| crystal | system | method | remark | band velocity relative to the undoped band's (corrected for the array's band folding, at the Fermi surface) | spectral weight kept by the unfolded band (at the Fermi surface) [%] | share of the band on Be (at the Fermi surface) [%] | share of the band on the replaced atom before doping (at the Fermi surface) [%] |
|---|---|---|---|---|---|---|---|
| Si<sub>3</sub>Ge:Be (P-4m2, [Be] = 7.5×10²⁰ cm⁻³, 6.25% of Ge sites) | ordered alloy, periodic array of neutral dopants, at the undoped r2SCAN lattice, no spin-orbit coupling | TASK on r2SCAN geometries | not checked against measurements | 0.98 | 84 | 5.2 | 2.1 |